Task: estimate the GGA-PBE result for the V_Si^{×} defect in ordered Ge0.5Si0.5O2 in P21 (calculated in a cell of 24 atoms).
Answer: net magnetic moment of the simulation cell (spin only) 3.999 Bohr magnetons and largest atomic spin magnetic moment 0.777 Bohr magnetons

Q: What does GGA-PBE give for Al2NP in P3m1?
A: The unit-cell parameter a is 3.486 Å and the cell length c is 5.794 Å.